InNbO4 (Pnc2) (+2.4% biaxial strain in the (001) plane) was studied in DD-r2SCANH, where its calculated minimum direct energy gap equals 5.344 eV.
Within DFT-LDA, CaAg2Sn (P4/mmm) (remark: doubtful) is found to have an average Fermi velocity of 8.446 10⁵ m/s.
Hf5 S6 Ti1 (#189) was studied in HSE06 hybrid DFT, where its atomic volume equals 16.7 Å3/atom.
Al1 As1 Ga3 P3 (#25) was studied in r2SCAN meta-GGA, where its atomic volume equals 20.9 Å3/atom.
Within DFT (PBEsol), Eu2 Pd3 (#71) is found to have an isotropic aggregate VP of 3.537 km s⁻¹, an isotropic aggregate VS of 1.673 km s⁻¹ and a θD^el of 202.4 K.
Al4 As3 Bi2 In1 (#44) was studied in r2SCAN meta-GGA, where its bulk modulus B0 equals 58 GPa.
Within DFT (PBEsol), ZrTiRu2N4 (Pmmm) is found to have a bulk modulus B0 of 301 GPa.
Al3 Rh1 Ru3 Ti1 (#38) was studied in r2SCAN meta-GGA, where its formation enthalpy equals -0.91 eV atom⁻¹.